Simulation summary

Formula & Space group & Case & Theory & Remark & Quadrupole coupling eQVzz/h of ⁴⁷Ti [MHz] & Field-gradient asymmetry η \\
\hline
rutile TiO2 & P42/mnm & Cr on Ti's site, charge +1, spin 1/2, about C1 symmetry, nucleus: Ti with 6 O at 1.92 to 2.00 Å, 2.96 Å from the atom with the most spin & HSE06 & not checked against measurements & -23.7 & 0.19 \\